- Al segregated to the coincidence interface between Ru(0001) and Si-terminated 3C-SiC(111), one solute atom per 0.76 nm², matched at 4:3 surface cells, rotated by 30°, SiC strained by 1.4% and 1.4%: DFT (r2SCAN) (remark: not checked against measurements; an idealized interface, with no sites tried inside the SiC; a lower, rearranged form on a fracture surface isn't counted; includes a transfer of charge that parted faces wouldn't have) E_seg^FS, solute from a bulk substitutional site in Ru to the SiC fracture surface (negative = binding) -0.57 eV
- F at the (11-24)[1-100] symmetric tilt grain boundary in hcp Ru, one solute atom per 0.65 nm²: DFT (r2SCAN) (remark: not checked against measurements; the host has moments that may be an artifact) FS segregation energy with the solute in its most stable site on either fracture surface, substitutional site in bulk Ru as zero (negative = bound) -5.64 eV
- Ge at the coincidence interface of Ru(0001) with Ti-terminated TiN(111), one solute atom per 1.01 nm², matched at 16:13 surface cells, rotated by 13.9°, TiN strained by 0.3% and 0.3%: DFT (r2SCAN) (remark: not checked against measurements; an idealized interface, with no sites tried inside the TiN; the conductor would break within itself first) E_seg^FS, solute from a bulk substitutional site in Ru to the TiN fracture surface (negative = binding) -1.05 eV